Computed values

r²SCAN+rVV10 gives FrAgCu₂Se₂ [C2/m] a Vzz at the Fr nucleus of -4.13 ×10²¹ V/m², an asymmetry parameter η of the Fr EFG tensor of 0.38, a Vzz at the Ag nucleus of -16.8 ×10²¹ V/m², an asymmetry parameter η of the Ag EFG tensor of 0.04, a Vzz at the Cu nucleus of -7.40 ×10²¹ V/m² and an asymmetry parameter η of the Cu EFG tensor of 0.06.

r2SCAN gives HfTi₂Mn₉ [C2/m] a Vzz at the Hf nucleus of -7.32 ×10²¹ V/m², an asymmetry parameter η of the Hf EFG tensor of 0.71, a Hf quadrupolar coupling constant CQ (absolute value) of 597 MHz, a highest ν_NQR(Hf) of 121 MHz, a Vzz at the Ti nucleus of -1.16 ×10²¹ V/m² and an asymmetry parameter η of the Ti EFG tensor of 0.43.

r²SCAN+U predicts that LaCoAsO₆ [C2] has a Vzz at the La nucleus of -16.7 ×10²¹ V/m², an asymmetry parameter η of the La EFG tensor of 0.07, a La quadrupolar coupling constant CQ (absolute value) of 83.0 MHz, a highest ν_NQR(La) of 17.8 MHz, a Vzz at the Co nucleus of -15.0 ×10²¹ V/m² and an asymmetry parameter η of the Co EFG tensor of 0.35.

r2SCAN predicts that Hf₂Sn [Cmmm] has a Vzz at the Sn nucleus of 5.73 ×10²¹ V/m² and an asymmetry parameter η of the Sn EFG tensor of 0.90.

r2SCAN gives LaNb₂N₃ [Immm] a Vzz at the La nucleus of 4.84 ×10²¹ V/m², an asymmetry parameter η of the La EFG tensor of 0.47, a La quadrupolar coupling constant CQ (absolute value) of 24.1 MHz, a highest ν_NQR(La) of 5.05 MHz, a Vzz at the Nb nucleus of 9.19 ×10²¹ V/m² and an asymmetry parameter η of the Nb EFG tensor of 0.11.

r2SCAN gives ScZrNi₂Sn₂ [R3m] a Vzz at the Sc nucleus of -0.31 ×10²¹ V/m², an asymmetry parameter η of the Sc EFG tensor of 0.00, a Sc quadrupolar coupling constant CQ (absolute value) of 1.64 MHz, a highest ν_NQR(Sc) of 0.351 MHz, a Vzz at the Zr nucleus of 0.33 ×10²¹ V/m² and an asymmetry parameter η of the Zr EFG tensor of 0.00.

r2SCAN predicts that Ti2CrGa [P4/mmm] has a Vzz at the Ti nucleus of -0.54 ×10²¹ V/m², an asymmetry parameter η of the Ti EFG tensor of 0.00, a Ti quadrupolar coupling constant CQ (absolute value) of 3.25 MHz, a highest ν_NQR(Ti) of 0.696 MHz, a Vzz at the Cr nucleus of 4.73 ×10²¹ V/m² and an asymmetry parameter η of the Cr EFG tensor of 0.00.

r²SCAN+rVV10 predicts that C₁₄H₁₆CoN₆O₄S₂ [P1̄] has a Vzz at the Co nucleus of -12.4 ×10²¹ V/m², an asymmetry parameter η of the Co EFG tensor of 0.79, a Co quadrupolar coupling constant CQ (absolute value) of 126 MHz, a highest ν_NQR(Co) of 25.2 MHz, a Vzz at the S nucleus of 21.7 ×10²¹ V/m² and an asymmetry parameter η of the S EFG tensor of 0.10.

r2SCAN gives SrAsP₂ [C2/m] a Vzz at the Sr nucleus of 3.65 ×10²¹ V/m², an asymmetry parameter η of the Sr EFG tensor of 0.59, a Sr quadrupolar coupling constant CQ (absolute value) of 26.9 MHz, a highest ν_NQR(Sr) of 4.35 MHz, a Vzz at the As nucleus of -17.7 ×10²¹ V/m² and an asymmetry parameter η of the As EFG tensor of 0.11.

r2SCAN gives Zr₂Ni₄InAl [P3̄m1] a Vzz at the Zr nucleus of -5.25 ×10²¹ V/m², an asymmetry parameter η of the Zr EFG tensor of 0.00, a Zr quadrupolar coupling constant CQ (absolute value) of 22.4 MHz, a highest ν_NQR(Zr) of 6.71 MHz, a Vzz at the In nucleus of 18.9 ×10²¹ V/m² and an asymmetry parameter η of the In EFG tensor of 0.00.

r2SCAN predicts that Nb₁₂In₃Si [Pmmm] has a Vzz at the Si nucleus of -1.41 ×10²¹ V/m² and an asymmetry parameter η of the Si EFG tensor of 0.39.

r2SCAN gives TaRhGe [Pnma] a Vzz at the Ge nucleus of -1.70 ×10²¹ V/m², an asymmetry parameter η of the Ge EFG tensor of 0.26, a Ge quadrupolar coupling constant CQ (absolute value) of 8.04 MHz and a highest ν_NQR(Ge) of 1.33 MHz.

r2SCAN predicts that La₂NiRh [P2₁/m] has a Vzz at the Ni nucleus of 3.94 ×10²¹ V/m², an asymmetry parameter η of the Ni EFG tensor of 0.35, a Ni quadrupolar coupling constant CQ (absolute value) of 15.4 MHz, a highest ν_NQR(Ni) of 7.87 MHz, a Vzz at the Rh nucleus of 5.73 ×10²¹ V/m² and an asymmetry parameter η of the Rh EFG tensor of 0.94.

r²SCAN+rVV10 predicts that Hg₂SnI₂ [Cmmm] has a Vzz at the Sn nucleus of -21.7 ×10²¹ V/m², an asymmetry parameter η of the Sn EFG tensor of 0.03, a Vzz at the I nucleus of -27.4 ×10²¹ V/m², an asymmetry parameter η of the I EFG tensor of 0.14, an I quadrupolar coupling constant CQ (absolute value) of 456 MHz and a highest ν_NQR(I) of 136 MHz.

r2SCAN gives SrCaNi₄Sn₂ [P6̄m2] a Vzz at the Sr nucleus of -8.64 ×10²¹ V/m², an asymmetry parameter η of the Sr EFG tensor of 0.00, a Sr quadrupolar coupling constant CQ (absolute value) of 63.7 MHz, a highest ν_NQR(Sr) of 10.6 MHz, a Vzz at the Ca nucleus of -3.56 ×10²¹ V/m² and an asymmetry parameter η of the Ca EFG tensor of 0.00.

r2SCAN predicts that Cd2RuF8 [C2/m] has a Vzz at the Cd nucleus of 5.06 ×10²¹ V/m², an asymmetry parameter η of the Cd EFG tensor of 0.86, a Vzz at the Ru nucleus of 24.1 ×10²¹ V/m², an asymmetry parameter η of the Ru EFG tensor of 0.31, a Ru quadrupolar coupling constant CQ (absolute value) of 268 MHz and a highest ν_NQR(Ru) of 78.8 MHz.